Calculated properties

r²SCAN on r²SCAN+rVV10 geometries gives a C atom (in C2H5OSi; bonded to 2 H, O and C) of the adsorbed product of the step O-H* + (O)2Si(OEt)2* → (O)3Si(OEt)* + EtOH (earlier: Si(OEt)4 binds at O-H and loses OEt as EtOH, then the grafted group loses OEt as EtOH to another O-H) on amorphous SiO$_2$ with 4.1 OH groups/nm² (θ = 0.69 nm⁻²) (remark: one small patch, and a learned potential made the glass; the surface is metastable, as it has a lower form; the product may have lower forms) a ground-state Bader charge of C of 0.58 e, a q$_{Bader}$(C) with the core hole (hole charge included) of -0.55 e and a core-hole-induced increase in the adsorbate's Bader electron count (overestimates CT) of 0.10. r²SCAN on r²SCAN+rVV10 geometries predicts that a C atom (in C11H24HfN3, which has no bond to the surface; bonded to 3 H and N; one of 6 alike) of reacted HfCp(NMe2)3 (turned into C11H24HfN3 (with H from the slab, with no bond to the surface)) on TiN(111), with a full layer of O in the places of the next N, and H on one O in three (coverage 0.62 per nm²) (remark: an idealized termination; other products may be lower) has a ground-state Bader charge of C of 0.26 e and a full span of initial-state C 1s XPS shifts within the set of like atoms (highest − lowest) of 0.64 eV. r²SCAN on r²SCAN+rVV10 geometries gives a C atom (bonded to H and 2 C, and to Mo of the surface; C-C 1.47 Å, C-surface Mo 2.25 Å; one of 2 alike) of intact adsorbed (benzene)(1,3-cyclohexadiene)ruthenium on clean Mo(110) (θ = 0.89 nm⁻²) (remark: partly dissociated, with a bond stretched by over 18%) a ground-state Bader charge of C of -0.16 e, a q$_{Bader}$(C) with the core hole (hole charge included) of -1.20 e, a core-hole-induced increase in the adsorbate's Bader electron count (overestimates CT) of 0.88 and a full span of initial-state C 1s XPS shifts within the set of like atoms (highest − lowest) of 0.19 eV. DFT (r2SCAN) predicts that the (Al$_{\mathrm{Si}}$–H$_{\mathrm{i}}$) defect complex in 4H-SiC (4H polytype, charge 0, on the Si site with 4 C at 1.88 to 1.89 Å, atom: C with 1 H at 1.10 Å and 3 Si at 1.88 to 1.89 Å, 1.1 Å from the defect) has a ground-state Bader charge of C of -2.03 e and a defect-induced change in the Bader charge on carbon of 0.70 e. r²SCAN on r²SCAN+rVV10 geometries gives a C atom (in C3H10NOSn; bonded to 3 H and Sn) of the adsorbed product of the step O-SnMe(NMe2)2* + H2O → O-SnMe(NMe2)(OH)* + HNMe2 (earlier: SnMe(NMe2)3 binds at O-H and loses NMe2 as HNMe2) on hydroxylated wurtzite ZnO(0001), with 5.6 bridging OH per nm² (coverage 0.92 per nm²) (remark: the slab has an unscreened polarization field; the product may have lower forms) a ground-state Bader charge of C of -0.41 e, a q$_{Bader}$(C) with the core hole (hole charge included) of -1.22 e and a core-hole-induced increase in the adsorbate's Bader electron count (overestimates CT) of 0.26. r²SCAN on r²SCAN+rVV10 geometries gives a C atom (in a molecule with no bond to the surface; bonded to 3 H and C; one of 3 alike) of intact adsorbed GaEt3 on bare Rh(111) (coverage 1.01 per nm²) (remark: at best metastable, as a reacted form is lower) a ground-state Bader charge of C of 0.05 e and a full span of initial-state C 1s XPS shifts within the set of like atoms (highest − lowest) of 0.06 eV. r²SCAN on r²SCAN+rVV10 geometries predicts that a C atom (in C2H6N; bonded to 3 H and N; one of 2 alike) of the adsorbed product of the step SiMe3* → SiMe2* + Me* (earlier: SiMe3(NMe2) dissociates at its bond to NMe2) on bare Pt(111) (coverage 0.94 per nm²) (remark: the program warned about the relaxation's electronic state; the product may have lower forms) has a ground-state Bader charge of C of 0.38 e, a q$_{Bader}$(C) with the core hole (hole charge included) of -0.76 e, a core-hole-induced increase in the adsorbate's Bader electron count (overestimates CT) of 0.62 and a full span of initial-state C 1s XPS shifts within the set of like atoms (highest − lowest) of 0.06 eV. DFT (r2SCAN) gives an extra C atom in amorphous W64B20N16 (in one cell, at the most stable site, with nearby atoms W 2.06, W 2.08, W 2.12, W 2.25, W 2.26 Å away) (remark: a most stable site has a host atom moved to another place, and a lower one may have been missed; a learned potential made the glass) a C net atomic charge (Bader partitioning) of -1.42 e, a rough estimate of the partial volume of carbon of 1.8 Å^3 and a maximum host-atom displacement (B atom) of 4.08 Å. r²SCAN on r²SCAN+rVV10 geometries predicts that a C atom (bonded to 3 H and O) of intact adsorbed MeOH on pristine surface of amorphous HfO$_2$ (θ = 0.84 nm⁻²) (remark: one small patch, and a learned potential made the glass; at best metastable, as a reacted form is lower) has a ground-state Bader charge of C of 0.41 e, a q$_{Bader}$(C) with the core hole (hole charge included) of -0.60 e and a core-hole-induced increase in the adsorbate's Bader electron count (overestimates CT) of 0.15. DFT (r2SCAN) gives C on N's site next to S on N's site in wurtzite AlN (P63mc) (charge 0, atom: C with 4 Al at 1.87 to 1.89 Å, part of the defect) a ground-state Bader charge of C of -2.93 e. r²SCAN on r²SCAN+rVV10 geometries gives a C atom (bonded to H, C and 2 Co) of intact adsorbed dicobalt hexacarbonyl tert-butylacetylene on hydroxylated monoclinic ZrO2(-111), with 4.5 bridging OH per nm² (coverage 0.75 per nm²) (remark: at best metastable, as a reacted form is lower; less sure, as electrons probably drifted into a level that the hole pulls down) a q$_{Bader}$(C) with the core hole (hole charge included) of -1.25 e and a core-hole-induced increase in the adsorbate's Bader electron count (overestimates CT) of 0.10. DFT (r2SCAN) predicts that a single C atom inserted into amorphous WN (in one cell, at the highest saddle of the easiest endless path, with nearby atoms N 1.37, W 2.01, W 2.02, W 2.32 Å away) (remark: a learned potential made the glass) has a C net atomic charge (Bader partitioning) of -0.35 e, a rough estimate of the partial volume of carbon of 9.5 Å^3 and a maximum host-atom displacement (N atom) of 0.57 Å.